We ran r2SCAN meta-GGA on Li3PS4 [Pmn21] and found that its ωLO,max is 590 cm-1.
When SrAg2Te2 [P-3m1] is calculated with r2SCAN and r2SCAN+rVV10, the ωLO,max is 162 cm-1.
We ran r2SCAN and r2SCAN+rVV10 on MgCd3Te4 [Amm2] and found that its ωLO,max is 267 cm-1.
When InVTe2O8 [P21/c] is calculated with r2SCAN and r2SCAN+rVV10, the ωLO,max is 992 cm-1.
When InAlP2Se8 [P222] is calculated with r2SCAN and r2SCAN+rVV10, the ωLO,max is 481 cm-1.
We ran r2SCAN meta-GGA on ceria (CeO2) and found that its ωLO,max is 542 cm-1. When CeO2 (Fm-3m) is measured, the zone-centre LO phonon is 597 cm⁻¹ (F1u mode).
When RbY(TeO3)2 [Pnma] is calculated with r2SCAN meta-GGA, the ωLO,max is 822 cm-1.
When BeZnSn2As4 [I-42m] is calculated with r2SCAN meta-GGA, the ωLO,max is 487 cm-1.
When LiNb3O8 [Cmcm] is calculated with r2SCAN meta-GGA, the ωLO,max is 1021 cm-1.
We ran r2SCAN+U and HSE06 on Sr2YNi2AlO7 [Ima2] and found that its ωLO,max is 889 cm-1.
We ran r2SCAN and HSE06 on spinel Co3S4 and found that its ωLO,max is 381 cm-1.
We ran r2SCAN meta-GGA on Ba3Ta6Si4O26 [P-62m] and found that its ωLO,max is 1233 cm-1.